A Ga–Zn defect pair (GaAl–ZnAl) in AlN (charge -1, atom: Zn with 4 N at 2.01 to 2.03 Å, part of the defect) was studied in r2SCAN ΔSCF (remark: such values missed their lab check, which had only other elements), where its Zn 2p XPS chemical shift vs. Zn on the Al site (q = -1) equals -0.01 eV, its initial-state contribution to the Zn 2p core-level shift relative to substitutional Zn on the Al site in charge state -1 equals 0.01 eV and its final-state contribution to the Zn 2p core-level shift relative to Zn on the Al site in charge state -1 equals -0.02 eV.

Within optB88-vdW//rev-vdW-DF2, the reaction Ru(CH3)Cp(CO)2* → Ru(cyclo[CCHCHCHCH])(CH3)(CO)2* + H* on Ru(0001) precovered with 7.5 CO per nm² (slab cell with a surface area of 1.59 nm²) (remark: the same calculation in rev-vdW-DF2 missed its lab check on clean surfaces' barriers) is found to have an activation barrier relative to the adsorbed reactant of 0.78 eV, an apparent activation energy relative to the gas-phase reactant of -1.44 eV and a ΔΔE_TS (covered − clean, each vs. gas phase) of 0.89 eV.

The reaction O-H* + O-Pd(hfac)* → (O)2Pd* + Hhfac (later ligand exchange; following O-H* + Pd(hfac)2 → O-Pd(hfac)* + Hhfac; the grafted Pd is bonded to one O and one OH of the surface) on amorphous SiO2 with 4.1 OH per nm² (1.45 nm² cell) was studied in r2SCAN+rVV10 (remark: one patch of a glass that a learned potential made), where its saddle-point distance R(H···O) of the bond formed in the reaction equals 1.06 angstrom, its saddle-point distance R(Pd···O) of the bond formed in the reaction equals 2.00 angstrom, its saddle-point distance R(O···H) of the bond broken in the reaction equals 1.56 angstrom, its transition-state Pd-O bond length, shorter of the two bonds broken equals 2.01 angstrom, its interatomic Pd-O distance at the TS for the longer of two bonds that break equals 2.02 angstrom and its saddle-point imaginary-mode frequency (lower bound) equals 442 cm⁻¹.

A Zn atom (neighbours O at 1.92, 1.96, 2.04 and 2.04 Å; nearest metal Ga at 2.89 Å; 2.39 Å from the defect) at an O vacancy (charge +2; the missing O was bonded to 2 In, 1 Ga and 1 Zn; nearest metals Ga at 2.1 Å, Zn at 2.4 Å, In at 2.4 Å, In at 2.7 Å and Ga at 3.0 Å) in amorphous In-Ga-Zn oxide (In:Ga:Zn = 2:1:2) was studied in r²SCAN (remark: such values missed their lab check; a learned potential made the glass; includes a lasting rearrangement of the glass), where its ⁶⁷Zn NQCC (C_Q) equals 25.8 MHz and its EFG tensor asymmetry equals 0.62.

the W (411) surface (Im-3m) (vicinal to (211), no surface reconstruction) was studied in r2SCAN+rVV10 on rescaled PBEsol geometries (remark: not checked against measurements), where its surface energy per unit area equals 4.4 J/m^2. Measurements on W (Im-3m) find a mean surface energy of 2.8 J/m² (crystal-vapor).

a free-standing (001) film of 6 cation layers cut from tetragonal (P42/nmc) HfO2 (indexed on a 3.6 × 3.6 × 5.2 Å cell, with 1 × (O replaced by 2 F) on each face per 25 Å² cell) was studied in one-shot HSE06 on r2SCAN+rVV10 orbitals and geometries (remark: not checked against measurements; the film left that phase as it relaxed, and what it became depends on the search; the bare film is only metastable), where its substitution energy per O replaced with 2 F, relative to the clean slab, with HF as reactant and H<sub>2</sub>O as by-product (negative if exothermic) equals -2.889 eV.

Within LAK on r2SCAN geometries, an O atom (bonded to 1 In and 3 Zn; 2.48 Å from the defect) at an O vacancy holding one H (charge -1; as H on metal; the missing O was bonded to 5 Zn; nearest metals Zn at 1.8 Å, Zn at 1.9 Å, Zn at 2.1 Å, Zn at 2.2 Å and Zn at 2.3 Å) in amorphous In-Zn oxide (In:Zn = 1:2) (remark: such values missed their lab check; a learned potential made the glass; it may ionize in a larger cell; metals trap two of the electrons, and in HSE06 such forms are almost never as stable as charge +1) is found to have a C_Q (e²qQ/h) of ¹⁷O of 3.24 MHz.

An Au–Li defect pair (Au<sub>Si</sub>–Li<sub>i</sub>) in Si (charge 0, spin 1, about C3v symmetry, nucleus: Si with 4 Si at 2.33 to 2.35 Å, 6.11 Å from the atom with the most spin, mean of 3 alike) was studied in PBEsol on HSE06 geometries (remark: the ground state is unsure), where its spin-up minus spin-down electron count in the atom's Voronoi cell equals 0.022 electrons.

Within HSE06 on r2SCAN geometries, GaAlAs2 (P-4m2) with Cd on 6.25% of the Ga sites (6.8×10²⁰ cm⁻³) (ordered alloy, periodic array of neutral dopants, at the undoped r2SCAN lattice, no spin-orbit coupling) (remark: not checked against measurements) is found to have a change in energy on doping of the lowest level arising from the conduction band edge splitting of 0.035 eV, an unfolding weight of the lowest-energy CBM sublevel of 71 %, a shift of the second-lowest split CBM level upon doping of 0.248 eV, a spectral weight of the second-lowest level of the split conduction band edge of 16 %, a doping-induced shift of the third-lowest sublevel of the split conduction band edge of 0.522 eV and a spectral weight of the third-lowest CBM-derived level of 8 %.

Within HSE, a Ti–H defect pair (Ti<sub>Ga</sub>–H<sub>i</sub>) in β-Ga<sub>2</sub>O<sub>3</sub> (charge +1, spin 1/2, on the Ga site with 6 O at a mean 2.00 Å, about C1 symmetry, nucleus: O with 2 Ga at 1.83 to 1.93 Å and 1 Ti at 1.99 Å, 1.99 Å from the atom with the most spin) is found to have a smallest-magnitude principal value of the ¹⁷O hyperfine tensor of 0.26 MHz, a ¹⁷O principal hyperfine coupling constant (middle by magnitude) of 6.63 MHz, a largest-magnitude principal value of the ¹⁷O hyperfine tensor of 8.84 MHz and a core-polarisation term of the isotropic ¹⁷O HFCC of -0.06 MHz.

the [Mn(HNO<sub>3</sub>)(OH)(H<sub>2</sub>O)<sub>4</sub>]²⁺ complex in water (octahedral, quintet, ligand bound by 1 O, protonated at O; ligand, in any protonation state: nitrate) was studied in ωB97M-V/SMD//B3LYP-D4 with no outer waters, where its ε<sub>HOMO</sub> equals -11.327 eV, its lowest virtual orbital energy ε<sub>L</sub> (possibly a diffuse state) equals -2.125 eV, its ΔE<sub>solv</sub> (continuum model) equals -1003.8 kJ mol⁻¹ and its electric dipole moment μ (centre-of-mass origin) equals 19.47 D.

Within rev-vdW-DF2, Co(CO)<sub>2</sub>(NO) on Co(0001) (remark: a ligand is bound by another atom than usual; some starts fell apart, so it may be short-lived) is found to have a d(N_ads–Co_surf), shortest of 1.84 angstrom, a longest Co–O bond in the adsorbed species of 2.05 angstrom, a longest C–O bond in the adsorbed species of 1.26 angstrom and a d(Co–C) in the adsorbate of 2.23 angstrom.

Within HSE, a Zn–H defect pair (Zn<sub>Cu</sub>–H<sub>i</sub>) in cuprite Cu<sub>2</sub>O (ground-state configuration in each charge state) (remark: the supercell may bias an open shell's anisotropy; not checked against measurements) is found to have a lowest principal elastic dipole moment at charge +1 and E<sub>F</sub> = E<sub>v</sub> (positive sign: defect expands the lattice) of 2.3 eV, a middle of the three eigenvalues of the elastic dipole P, charge state q = +1, Fermi level pinned at the VBM, P > 0 for expansion of 3.7 eV and a largest principal elastic dipole component, q = +1, Fermi level referenced to and set at the VBM (positive sign for lattice dilation) of 5.1 eV.

Within HSE, interstitial C in monoclinic ZrO2 (P21/c) (net spin 1 μB at charge +1 and 0 μB at charge 0) (remark: one charge is never the lowest (negative U); the host also self-traps holes; such energies were too low in their lab check) is found to have a vertical transition energy for radiative hole capture, initial charge state 0 of 2.25 eV and a vertical absorption energy for exciting a valence band electron to the defect at charge +1 of 4.97 eV.

Within r2SCAN+rVV10, monoclinic (P21/c) Hf0.5Zr0.5O2 with La on 6.25% of the cation sites and H on 3.12% of the anion sites (stress-free, one quasi-random Hf15Zr15La2O62H2 cell) (remark: not checked against measurements) is found to have a B<sub>VRH</sub> of 165 GPa and a Hill shear modulus, G<sub>H</sub> of 90 GPa.

Within HSE06 on r2SCAN geometries, an In atom (neighbours O at 2.05, 2.11, 2.13, 2.14 and 2.23 Å; nearest metal Zn at 2.94 Å; 4.37 Å from the defect) at an O vacancy holding one H (charge 0; as H on metal; the missing O was bonded to 2 In, 1 Ga and 1 Zn; nearest metals In at 1.9 Å, In at 2.5 Å, Zn at 2.6 Å, Ga at 2.9 Å and Zn at 3.4 Å) in a-InGaZnO<sub>4</sub> (low density, 4.75 g/cc) (remark: not checked against measurements; a learned potential made the glass; it may ionize in a larger cell; this method's Ga and In couplings were 30 to 70% too small in two measured radicals; the isotropic part lacks core polarization; this form is never the stable one in HSE06) is found to have an isotropic hyperfine interaction with the indium-115 nucleus of 152 MHz, a ¹¹⁵In HFCC (smallest-magnitude principal component) of 150 MHz, a principal value of A(¹¹⁵In) with the second-largest magnitude of 151 MHz and a principal ¹¹⁵In hyperfine coupling constant of greatest magnitude of 154 MHz.